Computed values

B3LYP-D4/C-PCM predicts that cleavage of the Si-C bond in SiF3-CF3 by aqueous HF2⁻, a cluster model for as-deposited and plasma-treated low-k dielectrics (3 additional explicit water molecules, 1 M etchant, associative mechanism) (remark: this method missed its lab check) has a free energy rise between the two structures that determine the ωB97M-V barrier (25 °C) of 120.9 kJ mol⁻¹.

DFT-PBEsol predicts that a kink in the [1-10]-directed step bounding the (110) terrace of metallic rhodium (space group Fm-3m) (for the rhodium atom having 10 neighbors in a 3.20 Å radius, on the unreconstructed high-index (15 17 -3) face with one kink every 8.0 Å and 10.1 Å wide terraces) has an atomic shift from the bulk-truncated position perpendicular to the vicinal plane (positive toward the vacuum) of 0.01 Å, a mean signed deviation of bond lengths from their bulk values of -0.6 % and an occupied d-band center relative to the Fermi level of -2.79 eV.